Simulation summary

HfZrTaN3 in C2/c, No. 15 by PET-OMAD-S (machine-learned potential) (remark: doubtful: the cell and its end members may not have kept one structure) -> mixing energy relative to Hf2TaN3 and Zr2TaN3 in the Immm structure -3.026 meV/atom